First-principles data

## ZnInGaO4 in No. 160, Sr_Ga, ordered structure, -1 charge state
GGA-PBEsol results
remark: its small supercell probably lowers the symmetry
on-site force constant of Sr along the softest direction: 14.0 eV/Å²
intermediate principal on-site spring constant k_mid of strontium: 14.7 eV/Å²
on-site force constant of Sr along the stiffest direction: 14.8 eV/Å²